{"formula": "Fe2 Sc1 Si2", "sg": "Pbcm, #57", "xc": "r2SCAN meta-GGA", "largest local moment [Bohr magnetons]": 2.20, "Js [T]": 0.00, "E(lowest non-FM order) − E(FM) [meV per magnetic atom]": -94}
{"formula": "Ga1 La1 Ni4", "sg": "P-6m2, #187", "xc": "r2SCAN meta-GGA", "G [GPa]": 57, "Young's modulus [GPa]": 150}
{"formula": "Co1 Ge2 Sc6", "sg": "P-62m, #189", "xc": "r2SCAN meta-GGA", "E_f [eV atom⁻¹]": -0.56}
{"formula": "Be1 Ca1 H1 Sb1", "sg": "P3m1, #156", "xc": "r2SCAN meta-GGA", "net magnetic moment μ [μ_B/atom]": 0.00}
{"formula": "Ac3 Si1 Te2", "sg": "Fddd, #70", "xc": "r2SCAN+rVV10", "B0 [GPa]": 54}
{"formula": "MnPd2", "sg": "Pnma", "xc": "r2SCAN meta-GGA", "E_f [eV atom⁻¹]": -0.45}
{"formula": "Bi8Te3", "sg": "R-3m", "xc": "HSE06 hybrid DFT", "calculated band gap [eV]": 0.00}
{"formula": "AgAlTe2", "sg": "I-42d", "case": "(102) surface", "xc": "r2SCAN+rVV10", "surface energy γ [J m⁻²]": 0.48}
{"formula": "Au5 Cu2", "sg": "C2/c, #15", "xc": "r2SCAN meta-GGA", "B0 [GPa]": 150}
{"formula": "O7 Si2 V2", "sg": "P-1, #2", "xc": "HSE06 hybrid DFT", "V/N [Å3/atom]": 10.7}
{"formula": "Mg1 Ni4 O8", "sg": "R-3m, #166", "xc": "spin-polarised G0W0 from HSE06 (with r2SCAN+U's spin-orbit coupling added)", "splitting between majority- and minority-spin CBMs (HSE06-based G0W0, SOC included) [eV]": 0.00, "Eg (HSE06+G0W0+SOC) [eV]": 2.65, "separation between the CBM and the lowest empty d state in spin-orbit-corrected one-shot GW starting from HSE06 [eV]": 0.00}
{"formula": "D019 Ti3In", "case": "(10-10) face", "xc": "r2SCAN meta-GGA", "surface energy γ [J m⁻²]": 1.80}
{"formula": "half-Heusler TiCoSb", "sg": "F-43m, #216", "xc": "r2SCAN meta-GGA", "calculated band gap [eV]": 1.20}
{"formula": "As3 Cd2 P1 Sn2", "sg": "C2, #5", "xc": "r2SCAN+rVV10", "density ρ [g cm⁻³]": 5.47, "energy relative to competing phases [meV per atom]": 2, "cohesive energy [eV atom⁻¹]": 2.96}
{"formula": "cubic BaSnO3", "xc": "HSE06 hybrid DFT", "calculated band gap [eV]": 2.49, "expt.": "band gap = 3.1 eV (perovskite)"}
{"formula": "C2 O6 Sr1 Tl2", "sg": "R-3m, #166", "xc": "r2SCAN meta-GGA", "B0 [GPa]": 42}
{"formula": "Co6 Gd12 Pb1", "sg": "Im-3, #204", "xc": "r2SCAN meta-GGA", "net magnetic moment μ [μ_B/atom]": 4.46}
{"formula": "Mn2 O8 Ti3", "sg": "R-3m, #166", "xc": "HSE06 hybrid DFT", "largest local moment [Bohr magnetons]": 4.02, "Js [T]": 0.00, "E(lowest non-FM order) − E(FM) [meV per magnetic atom]": -11}
{"formula": "Ge3 Ta5", "sg": "I4/mcm, #140", "xc": "r2SCAN meta-GGA", "net magnetic moment μ [μ_B/atom]": 0.00}
{"formula": "Au2 Ta1", "sg": "P6/mmm, #191", "case": "(30-31) face", "xc": "r2SCAN meta-GGA", "surface energy γ [J m⁻²]": 1.88}
{"formula": "InN", "sg": "F-43m", "xc": "r2SCAN meta-GGA", "G [GPa]": 55, "Young's modulus [GPa]": 145}
{"formula": "Cu2InSe2S", "sg": "Cmc21", "xc": "r2SCAN meta-GGA", "B0 [GPa]": 69}
{"formula": "rock-salt CaPo", "xc": "r2SCAN meta-GGA", "B0 [GPa]": 35}
{"formula": "Ge1 N2 Ti3", "sg": "P63/mmc, #194", "case": "(10-10) face", "xc": "r2SCAN meta-GGA", "surface energy γ [J m⁻²]": 1.60}